Computed values

| formula | system | method | remark | quadrupole coupling C_Q of ¹⁷O [MHz] |
|---|---|---|---|---|
| amorphous In-Ga oxide (In:Ga = 1:1) | O atom (bonded to 1 In and 2 Ga; 2.78 Å from the defect) at an O vacancy holding one H (charge +1; as H on metal; the missing O was bonded to 3 In; nearest metals In at 2.0 Å, In at 2.1 Å, In at 2.5 Å, Ga at 3.2 Å and In at 3.5 Å) | HSE06 on r²SCAN geometries | such values missed their lab check; a learned potential made the glass | 6.42 |
| amorphous InGaZnO4 | O atom (bonded to 3 Ga; 2.53 Å from the defect) at an O vacancy holding one H (charge +1; as H on metal; the missing O was bonded to 1 In, 1 Ga and 1 Zn; nearest metals Zn at 1.9 Å, Ga at 2.0 Å, In at 2.2 Å, Ga at 2.6 Å and Ga at 2.9 Å) | LAK on r²SCAN geometries | such values missed their lab check; a learned potential made the glass | 6.14 |